Computed values

Formula & Case & Theory & Result \\
\hline
second transition state in the aqueous oxidation of the Si-H bond of SiF3-H by H2SO5 & 3 further explicit waters, etchant at 1 mol/L, its parts already together, multistep oxidation; at this point: H-O forms, Si-H breaks, O-O breaks and H transfer & ωB97M-V/SMD//B3LYP-D4 & Si-H WBO (bond to leaving group) 0.56; IAO charge on the central Si atom 1.86 e; leaving H atom charge (IAO) -0.16 e \\
the first transition state in the aqueous cleavage of the Si-H bond of Si-H on the dimer of a nine-atom cage cut from Si(100) and capped with H (a cluster model of silicon) by water (helped by NH3) & 3 further explicit waters, etchant at 1 mol/L, associative path; at this point: Si-O forms and H transfer & ωB97M-V/SMD//B3LYP-D4 & Si-H WBO (bond to leaving group) 0.92; IAO charge on the central Si atom 0.23 e; leaving H atom charge (IAO) -0.11 e; WBI(Si–O, forming) 0.18 \\